{"compound": "amorphous InGaZnO4 of low density (5.53 g/cm³)", "system": "O atom (neighbours Ga at 1.86 Å (which has 4 O), Zn at 1.94 Å (4 O), In at 2.32 Å (6 O), In at 2.40 Å (6 O)), defect-free, quenched sample 4, 1 eV broadening, energy scale calibrated to ZnO's measured peak", "method": "r2SCAN with half a core hole", "remark": "such values missed their lab check; a learned potential made the glass", "onset of the O K-edge absorption (where the cross-section reaches 0.25 Mb) [eV]": 532.02, "centroid of the O K-edge absorption (over 528 to 548 eV) [eV]": 538.92, "peak energy of the O K-edge absorption (1st of 3 peaks) [eV]": 533.7, "peak energy of the O K-edge absorption (2nd of 3 peaks) [eV]": 537.0, "peak energy of the O K-edge absorption (3rd of 3 peaks) [eV]": 546.1}